DFT results

Task: estimate the PBE+D3(BJ) result for V$_{\mathrm{S}}$ (q = 0) (site 2 of 4) in W$_{3}$NbS$_{8}$ (space group P-6m2, hexagonal) (36-atom simulation cell).
Answer: mean outward relaxation of the nearest neighbours around the defect -0.027 angstrom and largest displacement magnitude among host-lattice atoms 0.028 angstrom